Simulation summary

With GFN1-xTB (tight binding), we obtain for HfTi3C2N2 in Pmmm (-1% biaxial strain in the (001) plane) a strain energy Es of 2.308 meV atom⁻¹ and a direction-averaged in-plane stress σip (positive for tension) of -4.317 GPa.
With PBEsol+D3(BJ), we obtain for chalcopyrite-type ZnSnP2 (+2% biaxial strain in the (001) plane) a strain energy Es of 5.728 meV atom⁻¹ and a direction-averaged in-plane stress σip (positive for tension) of 2.096 GPa.
Calculations on monoclinic Hf2TiSe6 in C2/m, no. 12 (-1% uniaxial strain along [010]) with r2SCAN+D3(BJ) yield a strain energy Es of 1.005 meV atom⁻¹ and a tension-positive uniaxial stress of -1.218 GPa.
With PBEsol, we obtain for B-Ta2O5 in C2/c (-4.5% uniaxial strain along [100]) a strain energy Es of 20.63 meV atom⁻¹ and a tension-positive uniaxial stress of -11.96 GPa.
With WC, we obtain for rhombohedral Li4NCl in R-3m, no. 166 (+3% biaxial strain in the (10-10) plane, other dimensions held) a strain energy Es of 6.212 meV atom⁻¹ and a direction-averaged in-plane stress σip (positive for tension) of 2.634 GPa.
Calculations on Fe4IrAl5 in P4/mmm (-1.6% biaxial strain in the (001) plane) with PET-OMat-S (machine-learned potential) yield a strain energy Es of 4.736 meV atom⁻¹ and a direction-averaged in-plane stress σip (positive for tension) of -4.001 GPa.
Calculations on monoclinic Cd4ZnSTeSe3 in C2, no. 5 (+2.4% uniaxial strain along [010], other dimensions held) with Stillinger-Weber (force field) yield a strain energy Es of 4.226 meV atom⁻¹ and a tension-positive uniaxial stress of 2.053 GPa.
With MACE-MPA-0 (machine-learned potential), we obtain for Cu3TaS3Te in R3m (-2% uniaxial strain along [1-100]) a strain energy Es of 1.484 meV atom⁻¹ and a tension-positive uniaxial stress of -1.036 GPa.
Calculations on orthorhombic CsMg3ZnPAs2 in Pmm2, no. 25 (-0.5% biaxial strain in the (010) plane) with MACE-MPA-0+D3(BJ) (machine-learned potential) yield a strain energy Es of 0.227 meV atom⁻¹ and a direction-averaged in-plane stress σip (positive for tension) of -0.309 GPa.
With r2SCAN+D3(BJ), we obtain for trigonal Ca2Al2Te5 in P-3m1, no. 164 (+1.6% biaxial strain in the (0001) plane) a strain energy Es of 3.733 meV atom⁻¹ and a direction-averaged in-plane stress σip (positive for tension) of 1.143 GPa.
With MACE-MPA-0 (machine-learned potential), we obtain for monoclinic Li2AgAsSeS3 in Cm, no. 8 (+2.4% biaxial strain in the (100) plane, other dimensions held) a strain energy Es of 5.374 meV atom⁻¹ and a direction-averaged in-plane stress σip (positive for tension) of 1.507 GPa.
With PET-OMat-S (machine-learned potential), we obtain for trigonal IrGe4 in P3_121, no. 152 (-1.5% biaxial strain in the (0001) plane) a strain energy Es of 5.698 meV atom⁻¹ and a direction-averaged in-plane stress σip (positive for tension) of -3.477 GPa.
Calculations on orthorhombic Yb2AgAuIn4 in Amm2, no. 38 (-1.5% uniaxial strain along [010]) with MACE-MPA-0 (machine-learned potential) yield a strain energy Es of 0.761 meV atom⁻¹ and a tension-positive uniaxial stress of -0.641 GPa.
With MACE-MPA-0 (machine-learned potential), we obtain for tetragonal VNi5Cu2 in I4/mmm, no. 139 (+2.4% biaxial strain in the (001) plane) a strain energy Es of 9.764 meV atom⁻¹ and a direction-averaged in-plane stress σip (positive for tension) of 5.486 GPa.
With PET-MAD-S 1.6 (machine-learned potential), we obtain for tetragonal Pd5ZnBi in P4/mmm, no. 123 (+3% biaxial strain in the (001) plane) a strain energy Es of 7.095 meV atom⁻¹ and a direction-averaged in-plane stress σip (positive for tension) of 2.023 GPa.
Calculations on rhombohedral In3GaTeSe3 in R3m, no. 160 (-2.4% uniaxial strain along [11-20], other dimensions held) with rev-vdW-DF2 yield a strain energy Es of 3.605 meV atom⁻¹ and a tension-positive uniaxial stress of -1.562 GPa.
With OFR2, we obtain for cubic Mn3Sn in Fm-3m, no. 225 (-4.5% uniaxial strain along [001], other dimensions held) (remark: not the ground state; doubtful) a strain energy Es of 15.08 meV atom⁻¹ and a tension-positive uniaxial stress of -6.897 GPa.
Calculations on β-HgS in F-43m, no. 216 (-2.4% uniaxial strain along [111]) with rSCAN yield a strain energy Es of 2.846 meV atom⁻¹ and a tension-positive uniaxial stress of -1.376 GPa.
Calculations on cubic MnZnGa4O8 in F-43m, no. 216 (+1% biaxial strain in the (111) plane) with MACE-MPA-0 (machine-learned potential) yield a strain energy Es of 2.079 meV atom⁻¹ and a direction-averaged in-plane stress σip (positive for tension) of 2.974 GPa.
Calculations on trigonal Sn9Si2C in P3m1, no. 156 (-0.8% uniaxial strain along [1-100]) with GFN1-xTB (tight binding) yield a strain energy Es of -0.379 meV atom⁻¹ and a tension-positive uniaxial stress of -0.009 GPa.
With PBEsol, we obtain for CaC4O4 in I41/amd (-1.6% uniaxial strain along [100]) a strain energy Es of 1.500 meV atom⁻¹ and a tension-positive uniaxial stress of -2.025 GPa.
Calculations on β-MoB in Cmcm (+1.6% uniaxial strain along [010]) with r2SCAN+D3(BJ)-ATM yield a strain energy Es of 3.428 meV atom⁻¹ and a tension-positive uniaxial stress of 6.522 GPa.
With BEEF-vdW, we obtain for Cd2Ga2O5 in R3m (+3.6% shear strain between [0001] and [11-20]) a strain energy Es of 1.173 meV atom⁻¹ and a τ of 0.773 GPa.
With PBEsol, we obtain for HgSb2SeSCl2 in Cm (-1% biaxial strain in the (100) plane) a strain energy Es of 0.813 meV atom⁻¹ and a direction-averaged in-plane stress σip (positive for tension) of -0.372 GPa.
With MACE-MPA-0 (machine-learned potential), we obtain for monoclinic Fe7Ni3 in C2/m, no. 12 (+2% uniaxial strain along [001], other dimensions held) a strain energy Es of 3.365 meV atom⁻¹ and a tension-positive uniaxial stress of 4.548 GPa.
Calculations on trigonal RhCo5Ni4 in P3m1, no. 156 (-0.75% biaxial strain in the (0001) plane) with MACE-MPA-0 (machine-learned potential) yield a strain energy Es of 1.768 meV atom⁻¹ and a direction-averaged in-plane stress σip (positive for tension) of -3.386 GPa.
Calculations on BaHfAsPO8 in Cm (+2.4% biaxial strain in the (100) plane) with r2SCAN (remark: doubtful: two programs disagree under PBEsol) yield a strain energy Es of 7.907 meV atom⁻¹.
Calculations on Ca3Ag2Ga in P4/mmm (+1% biaxial strain in the (100) plane) with PET-MAD-S 1.6 (machine-learned potential) yield a strain energy Es of 0.838 meV atom⁻¹ and a direction-averaged in-plane stress σip (positive for tension) of 0.592 GPa.
With PET-OMat-S (machine-learned potential), we obtain for monoclinic La7YO12 in Pm, no. 6 (+0.8% biaxial strain in the (001) plane) a strain energy Es of 1.105 meV atom⁻¹ and a direction-averaged in-plane stress σip (positive for tension) of 1.390 GPa.
Calculations on orthorhombic HfZrSe10 in Amm2, no. 38 (-1.2% biaxial strain in the (001) plane) with HSE06+D3(BJ) yield a strain energy Es of 3.216 meV atom⁻¹ and a direction-averaged in-plane stress σip (positive for tension) of -1.807 GPa.
With MACE-MPA-0+D3(BJ) (machine-learned potential), we obtain for orthorhombic MgZn4O5 in Immm, no. 71 (+2% biaxial strain in the (001) plane, other dimensions held) a strain energy Es of 10.04 meV atom⁻¹ and a direction-averaged in-plane stress σip (positive for tension) of 7.780 GPa.
Calculations on tetragonal Ni6SiGe in P4/mmm, no. 123 (+1% uniaxial strain along [100]) with OFR2 yield a strain energy Es of 0.578 meV atom⁻¹ and a tension-positive uniaxial stress of 2.324 GPa.